DFT results

We ran r²SCAN+rVV10 on PO2F (P212121) and found that its vibrational free energy (600 K) is -9 meV/atom.

When GaAl3N4 (Cm) is calculated with r²SCAN (remark: signs depend on the cell's orientation), the electrons' part of the Pockels coefficient (r51) is 0.03 pm/V, the electrons' part of the Pockels coefficient (r11) is 0.27 pm/V, the electrons' part of the Pockels coefficient (r13) is 0.03 pm/V, the electrons' part of the Pockels coefficient (r21) is 0.02 pm/V, the electrons' part of the Pockels coefficient (r33) is 0.04 pm/V and the electrons' part of the Pockels coefficient (r62) is 0.02 pm/V.

We ran r²SCAN on the 197Au Mössbauer spectrum of Cu5Au2Si (I4/mmm) and found that its quadrupole splitting (Au) is 0.32 mm/s, its field gradient Vzz (Au) is 3.05 ×10²¹ V/m² and its field gradient's asymmetry (Au) is 0.00.

When a random solid solution of Zn0.625Ni0.375O (P63mc) is calculated with r²SCAN, the mean nearest neighbour distances (Zn–O) is 1.97 Å and the mean nearest neighbour distances (Ni–O) is 1.97 Å.